DFT results

formula & case & method & remark & result \\
\hline
the reaction Ti(N(CH3)2)Cl2* → TiCl2* + N(CH3)2* on Si/Ti-terminated Ti5Si3(0001) & - & r²SCAN+rVV10//rev-vdW-DF2 & this method puts whole depositions too far uphill; run without spin, with rev-vdW-DF2's change with spin added; the program warned about an electronic state & energy of reaction with all species adsorbed separately -0.03 eV \\
H-containing amorphous SiBCN (8 at.% H, simulated as Si$_{28}$B$_{24}$N$_{54}$C$_8$H$_{10}$) & reaction B-N + CH3OH → B-OCH3 + H-N of one molecule with one B-N bond, at one 1.44 Å bond picked as typical, with the attacked B bonded to 2 N and 1 C, and the leaving N to 2 B and 1 Si at angles of 117° and 121° to the bond & r²SCAN on r²SCAN+rVV10 geometries & the same calculation in r2SCAN+rVV10 missed its lab check on reaction energies; the glass is a bond-switching model; this glass's gap and easiest reactions may be those of defects; the attacked bond doesn't fully break; counted from a lower form of the glass & net reaction energy E$_{rxn}$ (reference: molecule in vacuum and empty glass matrix, negative values favorable) 0.51 eV \\
bare GaSb(110) & etch step *GaBr + HBr(g) → *GaBr-Br + H (on 1 Sb), where Br is shared with Ga (HBr splitting its H-Br bond; once the site has reacted with 1 HBr), 1.58 nm² cell & r²SCAN+rVV10 & not checked against measurements & relative energy of the product (separated reactants = 0) -0.41 eV \\
SiH$_2$OC(CF$_3$)(CHC(CF$_3$)(O))(ads) → SiHOC(CF$_3$)(CHC(CF$_3$)(O))(ads) + H(ads) on Rh(100) & - & r²SCAN+rVV10//rev-vdW-DF2 & not checked against measurements & energy of reaction with all species adsorbed separately -1.13 eV \\
SiH$_2$Cl$_2$* → SiH$_2$Cl* + Cl* on Br-precovered, Si-terminated Mo$_3$Si(110) (7.4 Br/nm²) & 1.35 nm² cell & RPBE//rev-vdW-DF2 & not checked against measurements & energy of reaction with all species adsorbed separately 2.38 eV \\
NH$_2$/NH-terminated β-Si$_3$N$_4$(0001) (6.0 and 6.0 nm⁻², respectively) & reaction N-H* + N-Ta(NMe2)4* → (N)2Ta(NMe2)3* + HNMe2 (later ligand exchange; following N-H* + Ta(NMe2)5 → N-Ta(NMe2)4* + HNMe2; the grafted Ta is bonded to one NH of the surface), 1.50 nm² cell & RPBE//r²SCAN+rVV10 & not checked against measurements & reaction energy to the separated products, at the best site found -0.14 eV \\
Cl/Si$_{0.5}$Ge$_{0.5}$(100)-(2×1) at a coverage of one Cl on each dimer atom & etch step (*Ge)GeCl3 + HCl(g) → *GeH + GeCl4(g) (HCl breaking the last Ge-Ge back bond; once the site has reacted with 2 Cl2), at the Ge that starts bonded to Cl at 2.17, Cl at 2.17, Cl at 2.18 and Ge at 2.57 Å, whose 2.57 Å bond breaks, 1.22 nm² cell & HSE06-D3(BJ)//r²SCAN+rVV10 & not checked against measurements; includes the strain of a crowded layer; may include the relief of strain in an etched pit; one random arrangement of the alloy & ΣE(isolated products) − ΣE(isolated reactants) -1.37 eV; energy of reaction from infinitely separated reactants to surface-bound products prior to desorption -1.75 eV; desorption energy E$_{des}$ of the volatile product 0.38 eV \\
Si(CH$_3$)$_3$(OC(CH$_3$)(CHC(CH$_3$)(O)))* → acac* + Si(CH$_3$)$_3$* on Co(0001) & acac: acetylacetonate & RPBE//rev-vdW-DF2 & not checked against measurements & energy of reaction with all species adsorbed separately 0.06 eV \\
Zr$_2$Al$_2$O$_7$ glass & reaction Al-O + H2 → Al-H + H-O of one molecule with one Al-O bond, at one 2.08 Å bond picked as typical, with the attacked Al bonded to 5 O, and the leaving O to 2 Al and 2 Zr at angles of 91°, 94° and 109° to the bond & rev-vdW-DF2 on r²SCAN+rVV10 geometries & the same calculation in r2SCAN+rVV10 missed its lab check on reaction energies; a learned potential made the glass; other bonds change too; the search is unsure in glasses with a metal & net reaction energy E$_{rxn}$ (reference: molecule in vacuum and empty glass matrix, negative values favorable) 1.42 eV \\
Ni(CO)$_4$* → Ni(CO)$_3$* + CO* on Al-terminated NiAl(100) & - & optB88-vdW//rev-vdW-DF2 & this method puts whole depositions too far uphill & energy of reaction with all species adsorbed separately -1.03 eV \\
CH$_3$CHNCH$_3$(ads) → CH$_3$CNCH$_3$(ads) + H(ads) on Al-terminated Ni$_2$Al$_3$(10$\bar{1}$1) & - & optB88-vdW//rev-vdW-DF2 & not checked against measurements & energy of reaction with all species adsorbed separately -0.02 eV \\
(111)-oriented silicon in which every top surface atom carries one H atom & etch step (*Si)3SiI + I2(g) → (*Si)2SiI2 + *SiI (I2 breaking the Si-Si back bond), 1.15 nm² cell & HSE06-D3(BJ)//r²SCAN+rVV10 & not checked against measurements; a ligand bridges two atoms, which the equation doesn't show; other bonds change too & relative energy of the product (separated reactants = 0) 1.88 eV \\